When Nb₂₁S₈ (I4/m) (at 300 kelvin) is calculated with r2SCAN (remark: metallic, and in good metals electrons carry most of the heat; the lattice part leaves out scattering by electrons, so may be too high), the κ_L is 8.2 W/m-K, the lattice thermal conductivity without isotope scattering is 8.2 W/m-K, the lattice thermal conductivity at a grain size of 100 nm is 5.3 W/m-K, the lattice component of thermal diffusivity is 3.6 mm²/s, the C_V is 2.28 MJ/(m³ K) and the heat-capacity-weighted anharmonic linewidth-to-frequency ratio in percent is 0.74. We ran r2SCAN+U on Sr₃Mn₂O₇ (I4/mmm) (at 300 kelvin) and found that its κ_L is 8.4 W/m-K, its lattice thermal conductivity without isotope scattering is 8.4 W/m-K, its lattice thermal conductivity at a grain size of 100 nm is 5.7 W/m-K, its lattice component of thermal diffusivity is 3.0 mm²/s, its C_V is 2.76 MJ/(m³ K) and its heat-capacity-weighted anharmonic linewidth-to-frequency ratio in percent is 2.1. When Nd₂NiMnO₆ (P2₁/c) (at 300 kelvin) is calculated with r2SCAN+U, the lattice thermal conductivity along the a axis is 6.4 W/m-K, the κ_L,b is 5.0 W/m-K and the LTC along the c-axis is 6.5 W/m-K. When La₂GaN₃ (C2/c) (at 300 kelvin) is calculated with r2SCAN, the lattice thermal conductivity along the a axis is 2.7 W/m-K, the κ_L,b is 2.6 W/m-K and the LTC along the c-axis is 2.8 W/m-K. We ran r2SCAN on Ba₂LaPaO₆ (P2₁/c) (at 300 kelvin) and found that its lattice thermal conductivity along the a axis is 1.9 W/m-K, its κ_L,b is 1.9 W/m-K and its LTC along the c-axis is 1.9 W/m-K. We ran r2SCAN on Ta₆S (P-1) (at 300 kelvin) (remark: metallic, and in good metals electrons carry most of the heat; the lattice part leaves out scattering by electrons, so may be too high) and found that its κ_L is 7.0 W/m-K, its lattice thermal conductivity without isotope scattering is 7.0 W/m-K, its lattice thermal conductivity at a grain size of 100 nm is 4.1 W/m-K, its lattice component of thermal diffusivity is 3.1 mm²/s, its C_V is 2.23 MJ/(m³ K) and its heat-capacity-weighted anharmonic linewidth-to-frequency ratio in percent is 0.71. When CaMn₂O₄ marokite (at 600 kelvin) is calculated with r2SCAN+U, the κ_L is 3.2 W/m-K, the lattice thermal conductivity without isotope scattering is 3.2 W/m-K, the lattice thermal conductivity at a grain size of 100 nm is 2.8 W/m-K, the lattice component of thermal diffusivity is 0.91 mm²/s, the C_V is 3.53 MJ/(m³ K) and the heat-capacity-weighted anharmonic linewidth-to-frequency ratio in percent is 4.4. We ran r2SCAN on Sr₃MgIrO₆ (R-3c) (at 300 kelvin) and found that its κ_L is 3.9 W/m-K, its lattice thermal conductivity without isotope scattering is 3.9 W/m-K, its lattice thermal conductivity at a grain size of 100 nm is 3.1 W/m-K, its lattice component of thermal diffusivity is 1.5 mm²/s, its C_V is 2.55 MJ/(m³ K) and its heat-capacity-weighted anharmonic linewidth-to-frequency ratio in percent is 3.0. When Sr₅As₄ (Cmce) (at 300 kelvin) is calculated with r2SCAN+rVV10, the κ_L is 1.7 W/m-K, the lattice thermal conductivity without isotope scattering is 1.7 W/m-K, the lattice thermal conductivity at a grain size of 100 nm is 1.3 W/m-K, the lattice component of thermal diffusivity is 1.2 mm²/s, the C_V is 1.36 MJ/(m³ K) and the heat-capacity-weighted anharmonic linewidth-to-frequency ratio in percent is 1.9. When aluminum oxychloride (Pmmn) (at 300 kelvin) is calculated with r2SCAN+rVV10, the κ_L is 21 W/m-K, the lattice thermal conductivity without isotope scattering is 21 W/m-K, the lattice thermal conductivity at a grain size of 100 nm is 10 W/m-K, the lattice component of thermal diffusivity is 9.7 mm²/s, the C_V is 2.12 MJ/(m³ K) and the heat-capacity-weighted anharmonic linewidth-to-frequency ratio in percent is 1.8. We ran r2SCAN on AgZn2MnSe4 (I-42m) (at 300 K) (remark: metallic, and in good metals electrons carry most of the heat; the lattice part leaves out scattering by electrons, so may be too high) and found that its lattice thermal conductivity along the a axis is 2.9 W/m-K, its κ_L,b is 2.9 W/m-K and its LTC along the c-axis is 2.9 W/m-K. We ran r2SCAN+rVV10 on ThHTeI (R3m) (at 600 K) and found that its κ_L is 3.1 W/m-K, its lattice thermal conductivity without isotope scattering is 3.1 W/m-K, its lattice thermal conductivity at a grain size of 100 nm is 2.1 W/m-K, its lattice component of thermal diffusivity is 2.3 mm²/s, its C_V is 1.34 MJ/(m³ K) and its heat-capacity-weighted anharmonic linewidth-to-frequency ratio in percent is 5.8. We ran r2SCAN+rVV10 on K4Ru2OCl10 (I4/mmm) (at 300 K) and found that its lattice thermal conductivity along the a axis is 0.55 W/m-K, its κ_L,b is 0.55 W/m-K and its LTC along the c-axis is 0.55 W/m-K. When CaMg(PO₄)F (C2/c) (at 300 kelvin) is calculated with r2SCAN, the lattice thermal conductivity along the a axis is 2.1 W/m-K, the κ_L,b is 2.2 W/m-K and the LTC along the c-axis is 2.0 W/m-K. When CaMnO3 (R-3) (at 600 K) is calculated with r2SCAN+U, the lattice thermal conductivity along the a axis is 5.2 W/m-K, the κ_L,b is 5.2 W/m-K and the LTC along the c-axis is 3.9 W/m-K. When magnesium carbonate (P321) (at 600 kelvin) is calculated with r2SCAN, the lattice thermal conductivity along the a axis is 5.1 W/m-K, the κ_L,b is 5.1 W/m-K and the LTC along the c-axis is 4.2 W/m-K.